{"formula": "CH3SiNO", "sg": "Pnma", "xc": "rVV10", "lowest ω_opt(Γ) (< 0 if imaginary) [cm⁻¹]": 48.96}